crystal & case & theory & remark & result \\
\hline
the gas-phase ion-pair formation e⁻ + n-C3F7OCF=CF2 → n-C3F7⁺ + CF2CFO⁻ + e⁻ & parent molecule: perfluoro(propyl vinyl ether) & B2GP-PLYP-D3(BJ)//ωB97X-D3(BJ) & not checked against measurements & E$_{th}$ (thermochemical, 0 K) 9.17 eV \\
single Ni atom on free-standing graphene with a four-atom hole made by removing one C and the three atoms bonded to it, whose 6 rim atoms each carry one H & where it lands & r2SCAN+rVV10 & - & Bader effective charge of Ni, positive for electron loss 0.43 e; μ_Ni (Hirshfeld) 0.00 Bohr magnetons; net spin moment 0 Bohr magnetons; shortest Ni-C distance 1.86 Å \\